Computed values

Crystal & Symmetry & Functional & Electric field gradient V$_{zz}$ at La [×10²¹ V/m²] & η$_{Q}$(La) & Magnitude of C$_{Q}$(La) [MHz] & Highest La NQR frequency [MHz] & Electric field gradient V$_{zz}$ at Cd [×10²¹ V/m²] & η$_{Q}$(Cd) \\
\hline
LaCeCd$_{2}$As$_{2}$O$_{2}$ & P4mm, tetragonal & r2SCAN & 12.3 & 0.06 & 61.1 & 13.1 & -2.28 & 0.36 \\